{"formula": "inverse spinel NiFe2O4", "sg": "Imma", "xc": "r2SCAN+U+rVV10", "formation energy [eV per atom]": -1.60, "observed": "NiFe2O4 (Fd-3m): formation enthalpy -1081.1 kJ/mol"}
{"formula": "tetragonal FeCuGa", "sg": "#129", "xc": "r2SCAN", "formation energy [eV per atom]": -0.07}
{"formula": "triclinic Zr15IrO32", "sg": "#1", "xc": "r2SCAN", "formation energy [eV per atom]": -3.53}
{"formula": "B1 chromium(III) nitride", "xc": "r2SCAN+rVV10", "formation energy [eV per atom]": -0.93, "observed": "formation enthalpy -125 kJ/mol, or -0.648 eV/atom (face centred cubic)"}
{"formula": "simple cubic barium bismuth oxide", "xc": "r2SCAN", "formation energy [eV per atom]": -1.97}
{"formula": "hexagonal YPd3Ga2", "sg": "#191", "xc": "r2SCAN", "formation energy [eV per atom]": -0.80}
{"formula": "tetragonal Mg2HfZr2", "sg": "#139", "xc": "r2SCAN", "formation energy [eV per atom]": -0.02}
{"formula": "rhombohedral Bi3AsSe3", "sg": "#160", "xc": "r2SCAN", "formation energy [eV per atom]": -0.29}
{"formula": "trigonal ZnMnB4C16N16", "sg": "#164", "xc": "r2SCAN+rVV10", "formation energy [eV per atom]": 0.19}
{"formula": "PrIrSn2", "sg": "Immm", "xc": "r2SCAN", "formation energy [eV per atom]": -0.75}
{"formula": "rhombohedral BaSr3Ti4O12", "sg": "#160", "xc": "r2SCAN+rVV10", "formation energy [eV per atom]": -3.52}
{"formula": "orthorhombic Ba4Mn3O10", "sg": "#64", "xc": "r2SCAN", "formation energy [eV per atom]": -2.67}
{"formula": "triclinic Ag8Al7BO16", "sg": "#1", "xc": "r2SCANh", "formation energy [eV per atom]": -2.06}
{"formula": "NiSnS", "sg": "P213", "xc": "r2SCAN", "formation energy [eV per atom]": -0.42}
{"formula": "tetragonal TiNbN2", "sg": "#123", "xc": "r2SCAN+rVV10", "formation energy [eV per atom]": -1.60}
{"formula": "TiSi2-type titanium digermanide", "xc": "r2SCAN", "formation energy [eV per atom]": -0.39}